With HSE06 hybrid DFT, we obtain for YCo₂Sb₂ (space group I4/mmm) (remark: doubtful: it includes the strain energy of another functional's geometry) a ΔHf of -0.40 eV/atom. With r2SCAN meta-GGA, we obtain for Zr₆FeZn₅ (space group Immm) (remark: doubtful: it includes the strain energy of another functional's geometry) a ΔHf of -0.26 eV/atom. Calculations on MgTaOs₂ (space group P4/mmm) with SevenNet-0 (machine-learned potential) (remark: doubtful: it relaxed to a cell whose proportions differ from the given one's by over 8%) yield a ΔHf of -0.25 eV/atom. When ScAs (NaCl structure, Fm-3m) is measured, the formation enthalpy is -65.2 kcal/mol. With DFT-LDA, we obtain for scandium monoarsenide (space group P6₃/mmc) (remark: doubtful: it includes the strain energy of another functional's geometry) a ΔHf of -1.34 eV/atom.